| Crystal | Symmetry | Case | Functional | a-axis lattice constant [Å] | Lattice parameter b [Å] | Cell length c [Å] | Average distance from the dopant site to its 2 nearest neighbors [Å] | Relative variation of the volume per atom [%] |
|---|---|---|---|---|---|---|---|---|
| ZnNa2GeO4 | Pc, no. 7 | S on the O site (SO) (site 1 of 4), 1 in 16 | DFT-HSE06 | 5.482 | 5.592 | 8.997 | 2.229 | 3.514 |